We ran DFT (LDA) on a (11$\bar{2}$0)-oriented rhombohedral MgZnO$_2$ surface [R$\bar{3}$m, rhombohedral] (8.9 Å slab) and found that its ionization potential is 5.08 eV.